When a neutral tin-on-manganese antisite defect (site 1 of 2) in MgMn2O6Sn (R3, No. 146) (40-atom host supercell) is calculated with HSE06 (remark: doubtful), the calculated widest gap near the Fermi level is 1.199 eV.
We ran r2SCAN on La2Rh3PtP4 (C222) and found that its lattice constant a is 5.981 Å, its lattice constant b is 5.991 Å and its lattice constant c is 9.589 Å.
When AgCo (R-3m, No. 166) is calculated with HSE06, the largest spin moment on one atom is 2.216 μB.
We ran PET-OMat-S (machine-learned potential) on Ta3V2Si (Cmmm) and found that its volume is 15.7 Å³/atom.
When the (110) surface of TaPd (P4/mmm) (11.8 Å film) is calculated with mBEEF (remark: doubtful: it includes the strain energy of another functional's geometry), the surface energy is 2.39 J/m2.
We ran LDA on Cd2Mg2S3Se (Pmmm, No. 47) (remark: doubtful: it includes the strain energy of another functional's geometry) and found that its formation energy is -1.01 eV/atom.
When Cd5Se4Te(100) surface (I-4, No. 82) (4.9 Å thick) is calculated with r²SCAN+D3(BJ), the electron affinity is 4.10 eV.
When F6RhSr (R-3m, No. 166) is calculated with r²SCAN+D3(BJ), the volume is 12.9 Å³/atom.